First-principles data

We ran RPBE on orthorhombic molybdenum oxide MoO3 [Pna21] (remark: doubtful) and found that its m_h* (harmonic average over directions) is 3.638 mₑ. When rhombohedral Al2AsSb [R3m] is calculated with optB88-vdW, the m_h* (harmonic average over directions) is 0.192 mₑ, the Voigt–Reuss–Hill shear modulus is 34.71 GPa, the Young's modulus E in the Hill approximation is 86.17 GPa, the stiffness matrix element C11 is 106.6 GPa and the stiffness matrix element C12 is 31.79 GPa. When trigonal cesium lithium sulfide CsLi3S2 [P-3m1] is calculated with MS2, the m_h* (harmonic average over directions) is 2.687 mₑ, the Voigt–Reuss–Hill shear modulus is 4.02 GPa, the Young's modulus E in the Hill approximation is 10.38 GPa, the stiffness matrix element C11 is 14.79 GPa and the stiffness matrix element C12 is 7.37 GPa. When SnPtS4 [C2/m] is calculated with rVV10 (remark: doubtful), the m_h* (harmonic average over directions) is 0.557 mₑ.